| formula | space group | system | functional | electron affinity [eV] |
|---|---|---|---|---|
| In₃PAs₂(100) slab | Imm2, No. 44 | 6.4 Å film | HSE06 | 4.30 |